CCH2CH2CH(O)CHC* on W(110) by rev-vdW-DF2 -> nearest surface W distance from adsorbate C 2.04 Å, nearest surface W distance from adsorbate O 2.09 Å, nearest surface W distance from adsorbate H 2.12 Å, longest intra-adsorbate C-C bond length 1.54 Å, internal C-O bond length of the adsorbate 1.45 Å, internal C-H bond length of the adsorbate 1.16 Å